Calculated properties

PET-OMat-S (machine-learned potential) predicts that RbICl$_{2}$ (space group R$\bar{3}$m, rhombohedral) has a G$_{H}$ of 1.56 GPa, a polycrystalline Young's modulus (Hill) of 4.44 GPa, a c$_{11}$ of 11.48 GPa, a c$_{12}$ of 10.46 GPa, a c$_{13}$ of 7.47 GPa and a c$_{33}$ of 10.73 GPa. DFT-PBEsol predicts that NbMoGe$_{4}$ (space group P4/mmm, tetragonal) has an intrinsic resistivity at 300 K of 22.0 μΩ·cm. mBJ predicts that NaNCO (space group R3m, rhombohedral) (under biaxial strain of +1.5% in the (0001) plane) has a calculated bandgap of 7.56 eV. DFT-PBEsol gives BN (space group F-43m) (+0.5% biaxial strain in the (001) plane) a calculated bandgap of 4.15 eV. As measured, unstrained BN (zincblende, F-43m) has a band gap of 6.4 eV (300 K, indirect). DFT-PBEsol gives rhombohedral BaTiO3 (space group R3m) (+1% biaxial strain in the (0001) plane) an energy difference ΔE with respect to the unstrained lattice of 2.434 meV per atom and a half-trace of the in-plane stress tensor (compression negative) of 3.127 GPa. DFT-PBEsol gives MgCdTe2 (space group P3m1) a calculated direct band gap of 1.265 eV. DFT (LDA) predicts that H$_{2}$CdO$_{2}$ (space group P$\bar{3}$m1, trigonal) has a conduction-band effective mass of 0.31 m_0. TPSS gives K2CaMgF6 (space group Fm-3m) a calculated bandgap of 7.23 eV.